In experiments on Bi2Sn2Se5 (orthorhombic), the density is 6.7046 g/cm³ (calculated from X-ray cell). With r²SCAN+rVV10, we obtain for Bi2Sn2Se5 (C2/m) a mass density of 6.61 g/cc, an E_hull (compound itself excluded from the hull) of 32 meV/atom and an E_coh of 3.26 eV atom⁻¹. With r²SCAN, we obtain for lithium aluminate (LiAlO2) (P4/nmm, No. 129) (remark: without LO-TO splitting) a highest optical phonon frequency at Γ of 939 cm⁻¹. With r²SCAN+rVV10, we obtain for InSnTeI (Pm, No. 6) a mass density of 5.95 g/cc, an E_hull (compound itself excluded from the hull) of 82 meV/atom and an E_coh of 2.85 eV atom⁻¹. With r²SCAN+rVV10, we obtain for HgUO4 (R-3m, No. 166) (remark: without LO-TO splitting) a highest optical phonon frequency at Γ of 618 cm⁻¹. With optB86b-vdW, we obtain for Ca2BrF2 (P4/nmm) a mean atomic volume of 20.4 Å³ per atom. Calculations on ThTc3C (Pm-3m) with r²SCAN yield a magnetic moment per atom of 0.00 μB/atom. Calculations on CaIn2Bi (P4/mmm, No. 123) with r²SCAN+rVV10 yield a magnetic moment per atom of 0.00 μB/atom. Calculations on CeRuC2 (Cmcm, No. 63) with r²SCAN yield a mean atomic volume of 13.4 Å³ per atom. With Boltzmann equation in PET-MAD, on a structure that the potential relaxed and DFT didn't, we obtain for LuSbO4 (P2/c) (temperature: 300) an average lattice thermal conductivity at room temperature from the Boltzmann transport equation with a machine-learned potential of 9.12 W/(m K), a lattice contribution to the thermal conductivity at room temperature, maximum over all directions (Boltzmann transport, machine-learnt potential) of 10.91 W/(m K), a smallest eigenvalue of κ_lat (ML potential, phonon BTE, T = 300 K) of 6.69 W/(m K), a κ_ph anisotropy ratio (max/min, 300 K, MLFF + BTE) of 1.63, a directionally averaged lattice thermal conductivity κ_L of the isotopically pure crystal at room temperature from the phonon BTE with an ML potential of 9.14 W/(m K) and a phonon ⟨Γ/ω⟩ at room temperature (MLIP, BTE) of 1.3 %. Calculations on NaSr2Ca2 (P6_3/mmc, No. 194) with r²SCAN (remark: the magnetic order is undecided) yield a largest site-resolved magnetic moment of 0.04 μB, a saturation magnetization of 0.01 T, an absolute DOS spin polarization at E_F of 0.0 % and an energy change from FM to the most stable non-FM ordering of 2 meV per magnetic atom. With r²SCAN+D4, averaged at 300 K, we obtain for niobium oxynitride (NbON) (Pmmn, No. 59) an average effective mass of holes of 0.38 m_0. With PBE, we obtain for CaCd3In4 (P4/mmm, No. 123) an E_form of -0.14 eV atom⁻¹. With r²SCAN+rVV10, we obtain for Na2CdSn (P6_3/mmc, No. 194) a plasmonic FOM (−Re ε/Im ε) at 1550 nm of 0.00, a reflectance at 1550 nm of 37 %, a daylight transmittance at a film thickness of 10 nm of 16 % and a ΔR between polarizations at 1550 nm of 14 points. Calculations on Rb2Sn2O3 (R-3m, No. 166) with r²SCAN yield a mass density of 4.65 g/cc, an E_hull (compound itself excluded from the hull) of -62 meV/atom and an E_coh of 3.93 eV atom⁻¹. With r²SCAN, of the electrons alone, at long wavelengths, we obtain for RbIO3 (R3m) a birefringence Δn of 0.142 and a refractive index (RI) of 1.869. Calculations on cubic sodium selenoantimonate (I-43m, No. 217) with r²SCAN+rVV10 yield a total (electronic + ionic) dielectric constant of 13.0. Calculations on BaSrMg2Rh (Pmmn) with r²SCAN, from the optical spectrum yield a free-carrier plasma energy of 2.84 eV. Calculations on Ca3Re2N6 (I4/mmm, No. 139) with r²SCAN yield a r2SCAN resistivity of a square wire of width 8 nm at room temperature of 60.6 μΩ cm. With HSE06, we obtain for RbGeAs (P6_3mc, No. 186) a theoretical lowest direct bandgap of 0.67 eV. With HSE06, we obtain for KNd2CuS4 (Cmcm, No. 63) (remark: 4f levels left out) a theoretical bandgap of 1.78 eV. Calculations on barium hexafluoroplumbate (BaPbF6) (C2/m, No. 12) with r²SCAN+rVV10 yield an E_hull (compound itself excluded from the hull) of 30 meV/atom. Calculations on KAcNb2O6 (P4/mmm) with r²SCAN yield a r2SCAN resistivity of a square wire of width 8 nm at room temperature of 33.3 μΩ cm. With PBEsol, we obtain for SrTl2Pb (P4/mmm, No. 123) a mean atomic volume of 29.4 Å³ per atom. With Boltzmann equation in r²SCAN+rVV10, we obtain for ErOAt (P4/nmm, No. 129) (temperature: 300) a r2SCAN BTE lattice thermal conductivity at room temperature, averaged over x, y and z of 4.33 W/(m K), a minimum over directions of the lattice thermal conductivity κ_l at room temperature from r2SCAN Boltzmann transport of 0.52 W/(m K), a ratio of the largest to the smallest principal lattice thermal conductivity at room temperature in r2SCAN with van der Waals interactions of 12.0, an average frequency-normalised phonon broadening at room temperature from r2SCAN including dispersion interactions of 2.1 % and a r2SCAN BTE coherent share of κ_lat at room temperature of 2 %. With optB86b-vdW, we obtain for CuAuCl4 (C2/c, No. 15) an E_form of -0.52 eV atom⁻¹. Calculations on LiZn2Al (P-6m2, No. 187) with r²SCAN yield a mass density of 4.56 g/cc, an E_hull (compound itself excluded from the hull) of 120 meV/atom, an E_coh of 2.07 eV atom⁻¹ and an electronic density of states at the Fermi level N(E_F) of 0.30 per eV per atom. With phonons alone in r²SCAN, at 300 K, we obtain for Li3IrPd2 (P-6m2, No. 187) an electronic mean free path ℓ at room temperature calculated with r²SCAN of 23.6 nm. Calculations on BiGaO4 (I4_1md, No. 109) (temperature: 300) with Boltzmann equation in PET-MAD, on a structure that the potential relaxed and DFT didn't yield a coherence fraction κ_C/κ_L at room temperature (MLIP, BTE) of 4 %, a fraction of the scattering of heat-carrying phonons arising from four-phonon (4ph) processes at room temperature in a Boltzmann transport calculation with a machine learning interatomic potential (MLIP) of 5 % and a Λ_50 at room temperature (phonon BTE, MLIP) of 33.5 nm. With r²SCAN, we obtain for Rh3Pb3Sn4 (Im-3m) an E_hull (compound itself excluded from the hull) of 50 meV/atom and an electronic density of states at the Fermi level N(E_F) of 0.43 per eV per atom. Calculations on Sc2N (R-3m) with r²SCAN yield an E_hull (compound itself excluded from the hull) of 49 meV/atom and an electronic density of states at the Fermi level N(E_F) of 0.74 per eV per atom. Calculations on zinc orthoperiodate (Zn5I2O12) (R-3, No. 148) with HSE06 yield a theoretical bandgap of 2.57 eV. Calculations on potassium disilicate (K2Si2O5) (Aea2, No. 41) (gap: G0W0) with G0W0@r²SCAN yield a theoretical minimum direct G0W0 band gap without excitonic effects of 7.68 eV.